crystal & symmetry & functional & result & observed \\
\hline
tetragonal Li$_{2}$YScO$_{4}$ & #91 & r2SCAN & density ρ 3.87 g/cm³; energy above the convex hull of competing phases 33 meV per atom; E$_{coh}$ 6.01 eV per atom & - \\
Rb2SeO3 & P-3m1 & r²SCAN+rVV10 & density ρ 3.92 g/cm³; energy above the convex hull of competing phases -69 meV per atom; E$_{coh}$ 3.78 eV per atom & - \\
CsSb & P212121 & r²SCAN+rVV10 & density ρ 4.57 g/cm³; energy above the convex hull of competing phases -36 meV per atom; E$_{coh}$ 2.41 eV per atom & density 4.58 g/cm³ (X-ray) \\
alpha-TiNBr & Pmmn & r²SCAN+rVV10 & density ρ 4.31 g/cm³; E$_{coh}$ 5.37 eV per atom & - \\
orthorhombic Zn(OH)$_{2}$·H$_{2}$O & #43 & r²SCAN+rVV10 & density ρ 2.78 g/cm³; energy above the convex hull of competing phases 12 meV per atom; E$_{coh}$ 3.65 eV per atom & - \\
trigonal GdRh$_{5}$H$_{3}$ & #157 & r2SCAN & density ρ 10.18 g/cm³; E$_{coh}$ 4.51 eV per atom; total DOS at the Fermi energy 0.55 per eV per atom & - \\
orthorhombic Ra$_{2}$MnSiO$_{6}$ & #26 & r²SCAN+U & density ρ 6.51 g/cm³; energy above the convex hull of competing phases 54 meV per atom & - \\
Au3Cr2F12 & P-31m & r²SCAN+U & density ρ 4.18 g/cm³; energy above the convex hull of competing phases 74 meV per atom & - \\
C5H3N2Cl5 & P1 & r2SCAN & density ρ 1.77 g/cm³; energy above the convex hull of competing phases 173 meV per atom; E$_{coh}$ 4.19 eV per atom & - \\
orthorhombic TiMo & #74 & r2SCAN & density ρ 7.48 g/cm³; E$_{coh}$ 5.27 eV per atom; total DOS at the Fermi energy 1.11 per eV per atom & - \\
K3Bi2Br9 & R32 & r²SCAN+rVV10 & density ρ 3.72 g/cm³; E$_{coh}$ 2.81 eV per atom & - \\
monoclinic MnTiI$_{4}$ & #12 & r²SCAN+U+rVV10 & density ρ 4.94 g/cm³; energy above the convex hull of competing phases 0 meV per atom & - \\